DFT results

crystal; symmetry; case; method; remark; isotropic ⁹¹Zr HFCC [MHz]
monoclinic ZrO2; P21/c; Ga on Zr's site, charge +2, spin 3/2, about C1 symmetry, nucleus: Zr with 7 O at 2.02 to 2.29 Å, 2.29 Å from the atom with the most spin; DFT-HSE06; "a lower, rearranged state exists; the isotropic part is numerically unsure by about 3 MHz; the isotropic part lacks core polarization"; 6.13
ordered Hf0.5Zr0.5O2; Pc; La_Zr–La_Zr, polar orthorhombic phase, Hf and Zr in alternate (001) planes, charge -1, spin 1/2, about C1 symmetry, nucleus: Zr with 7 O at 2.02 to 2.28 Å, 2.12 Å from the atom with the most spin; DD-PBE0 on HSE06 geometries; "this charge is never the stable one; the isotropic part is numerically unsure by about 3 MHz; the isotropic part lacks core polarization"; 14.8